Simulation summary

Calculations on trimethylaluminium adsorbed on a full inhibitor layer of (dimethylamino)trimethylsilane (bound by SiMe3(NMe2) → SiC5H14N* + ½ H2; 1.9 per nm²), less one molecule per cell, on clean ruthenium (0001) surface (supercell area of 1.57 nm²) with r2SCAN+rVV10 yield a shortest distance from the molecule's Al to the surface's Ru of 2.54 Å, a height of the precursor's Al above the undisturbed layer's top heavy atom of -2.6 Å and a net Bader charge of the adsorbed molecule of 0.39 e.